Simulation summary

[B3LYP-D4/C-PCM with no outer waters] aqueous-phase [ScF(H2O)5]2+, octahedral, singlet: Sc–F bond length = 1.888 angstrom, shortest Sc–O_w bond distance = 2.142 angstrom, longest Sc–O(H2O) bond = 2.192 angstrom